DFT results

Experimentally, Si0.5Ge0.5 (alloy, amorphous) has an optical gap of 1.45 eV (film, hydrogenated a-Si,Ge:H, about 50 at.% Ge, glow discharge, Tauc plot). ordered Si₀.₅Ge₀.₅ (P-6m2) was studied in GFN1-xTB (tight binding), where its theoretical band gap equals 0.3 eV.
Within LDA+U, Ba2LaCu3O7 (Pmmm) (+2% biaxial strain in the (001) plane) is found to have a theoretical band gap of 0.0 eV.
SnSi₁₁ (P-4m2) was studied in GW (G0W0@PBE), where its theoretical band gap equals 0.8 eV.
Zr4CdAlC2 (P-6m2) (-0.75% biaxial strain in the (0001) plane) was studied in DFT-PBEsol, where its theoretical band gap equals 0.0 eV.